| compound | method | d(Hf-H) to the leaving ligand in the reactant [Å] | total Mayer-Wiberg bond order to the leaving ligand | compliance-based force constant of the bond that breaks [N/m] | q_Bader(LG), reactant (LG = leaving group) [e] | De to unrelaxed fragments [kJ/mol] |
|---|---|---|---|---|---|---|
| the gas-phase reaction HfHCl3 → HfCl3 + H | PBE0-D3(BJ) | 1.811 | 0.86 | 187 | -0.51 | 332 |
| gas-phase reaction HfH(NMe2)3 → Hf(NMe2)3 + H | PBE0-D3(BJ) | 1.872 | 0.78 | 151 | -0.61 | 349 |